crystal, method, result
Fm-3m HfN(100) on Fm-3m Xe(100), r2SCAN+rVV10, shortest interfacial contact distance 3.48 Å; potential step due to the interface dipole 0.462 eV
cubic V (100) on a cubic MgO (100) substrate, r2SCAN+rVV10, shortest interfacial contact distance 2.10 Å; potential step due to the interface dipole 2.55 eV
Fm-3m Pt(111) on P-6m2 InSe(0001), r2SCAN+rVV10, shortest interfacial contact distance 2.54 Å; potential step due to the interface dipole 1.08 eV
orthorhombic Ag3Sn (100) on an orthorhombic AlGaN2 (010) [wurtzite (10-10)] substrate, r2SCAN+rVV10, shortest interfacial contact distance 2.18 Å; potential step due to the interface dipole -0.0855 eV
rhombohedral Sb (0001) on a cubic GaP (110) substrate, r2SCAN+rVV10, shortest interfacial contact distance 2.85 Å; potential step due to the interface dipole -0.355 eV
"orthorhombic NiSb2 (010) on a cubic K2Te (111) substrate, fit 2", r2SCAN+rVV10, shortest interfacial contact distance 3.20 Å; potential step due to the interface dipole 2.39 eV
cubic Si (110) on a hexagonal CrSi2 (10-10) substrate, r2SCAN+rVV10, shortest interfacial contact distance 2.28 Å
tetragonal Ta2B (001) on a cubic BN (100) substrate, r2SCAN+rVV10, shortest interfacial contact distance 2.12 Å; potential step due to the interface dipole -1.31 eV
Pbcn Mo2C(111) on P21/c HfO2(111), r2SCAN+rVV10, shortest interfacial contact distance 2.09 Å; potential step due to the interface dipole 0.286 eV
trigonal Ta2C (01-11) on a cubic AlSb (110) substrate, r2SCAN+rVV10, shortest interfacial contact distance 2.02 Å; potential step due to the interface dipole 0.163 eV
Fm-3m Cu(100) on Pnma GdAlO3(100), r2SCAN+rVV10, shortest interfacial contact distance 2.00 Å; potential step due to the interface dipole 0.719 eV
"hexagonal WC (11-20) on a tetragonal SnO2 (101) substrate, fit 2", r2SCAN+rVV10, shortest interfacial contact distance 1.95 Å; potential step due to the interface dipole -1.22 eV
orthorhombic SrRuO3 (100) on a cubic BeTe (110) substrate, r2SCAN+rVV10, shortest interfacial contact distance 1.46 Å; potential step due to the interface dipole 0.146 eV
orthorhombic ScGe (001) on a hexagonal GaN (10-10) substrate, r2SCAN+rVV10, shortest interfacial contact distance 2.08 Å; potential step due to the interface dipole -0.190 eV
orthorhombic TiSi (110) on a cubic K2S (110) substrate, r2SCAN+rVV10, shortest interfacial contact distance 2.39 Å; potential step due to the interface dipole 2.15 eV
"I4/mmm NbGa3(001) on Fm-3m SrO(100), fit 2", r2SCAN+rVV10, shortest interfacial contact distance 2.47 Å; potential step due to the interface dipole 3.10 eV